wurtzite BeO, interstitial N (N_i), charge -1, defect conc. 1E20 cm-3, w/o free-carrier scattering by HSE06 (partly with r2SCAN force constants) + T-matrix and Boltzmann transport (remark: the same calculation in r2SCAN missed its lab check on dopants that give free carriers; the defect's scattering is probably a little low) -> lattice thermal conductivity perpendicular to the c axis at 300 K 166 W/m-K, lattice thermal conductivity along the c axis at 300 K 160 W/m-K
isolated slab with 8 metal-atom layers built from bulk ferroelectric Pca21 HfO2 in the (101) orientation, polar axis ∥ c, 1×2 cell (73 Å²), F⁻ added on the (+) face and O→F substitution on the (−) face, 1 each per cell by r2SCAN on r2SCAN+rVV10 geometries (remark: not checked against measurements; includes the effect of the field from its faces' net charge; the bare film is only metastable) -> formation energy per surface charge pair from the bare film and HF, with H2O as byproduct (negative values are favorable) -4.993 eV
amorphous-phase GeSe, reaction Ge-Ge + HCl → Ge-Cl + H-Ge of one molecule with one Ge-Ge bond, at one 2.5 Å bond picked as typical, with the attacked Ge bonded to 3 Se and 1 Ge, and the leaving Ge to 4 Ge at angles of 82°, 107° and 112° to the bond, in the product by r2SCAN+rVV10 (remark: a learned potential made the glass) -> net Bader charge of the germanium atom under attack 1.17 e, net atomic charge of the leaving Ge from Bader analysis 0.35 e, AIM charge on the chlorine atom from the reactant molecule -0.56 e, Bader charge on the transferred H atom -0.29 e
AlBr2(CH3CH(CH2)CH3) adsorbed on Al-terminated D0₂₃-ZrAl3(110) by rev-vdW-DF2 -> ZPE change on adsorption -0.01 eV, net QTAIM charge on the adsorbate -1.11 e, ΔWF on adsorption, 1.47 nm² per adsorbate 0.24 eV, harmonic ν_max of the adsorbate 2990 cm-1
a-InGaZnO4 at a low density of 5.53 g/cm³, O atom (neighbours Zn at 2.02 Å (which has 5 O), Zn at 2.06 Å (4 O), In at 2.17 Å (5 O), In at 2.22 Å (6 O)), no defects, quench #6, broadening = 1 eV, energy calibrated to expt. ZnO peak by r2SCAN with half a core hole (remark: not checked against measurements; a learned potential made the glass) -> O K-edge XAS peak cross-section (1st of 3 peaks) 1.28 Mb, oxygen K-edge photoabsorption cross section at peak 2 of 3 1.02 Mb, absolute height of the 3rd of 3 oxygen K-edge absorption peaks 0.60 Mb
amorphous In-Ga-Zn-O (In:Ga:Zn = 2:1:2), O atom (neighbours Ga at 1.83 Å (which has 4 O), Ga at 1.93 Å (5 O), In at 2.30 Å (5 O), In at 2.58 Å (7 O)), no defects, quench #5, broadening = 1 eV, energy calibrated to expt. ZnO peak by r2SCAN with a full core hole (remark: not checked against measurements; a learned potential made the glass) -> O K-edge XAS peak cross-section (1st of 3 peaks) 1.18 Mb, oxygen K-edge photoabsorption cross section at peak 2 of 3 0.75 Mb, absolute height of the 3rd of 3 oxygen K-edge absorption peaks 0.66 Mb
amorphous In2O3 capped with amorphous HfO2, added Al atom (bonded to 4 O at 1.75 to 1.82 Å; 3.3 Å into the amorphous In2O3 from the interface) at Al on In's site with added H (charge +3; 4.1 Å into the amorphous In2O3 from the interface) in a stack by hybrid DFT (HSE06) (remark: one small model of the interface; includes a wider rearrangement of the stack) -> ground-state intrinsic atomic orbital charge q_IAO of Al 1.27 e
interstitial H near the Al2O3/Al0.25Ga0.75N(0001) interface, 2.4 Å into the Al0.25Ga0.75N from interface 2, the N face, (000-1), of Al0.25Ga0.75N against Al2O3, bonded to 1 N at charge +1, bonded to 2 Al + 1 Ga at charge -1 by HISS (remark: one site in one model; shallow levels aren't counted) -> thermodynamically stable charge state for EF at the Al0.25Ga0.75N valence band maximum 1 e, stable charge state for the Fermi level at the Al0.25Ga0.75N conduction band minimum -1 e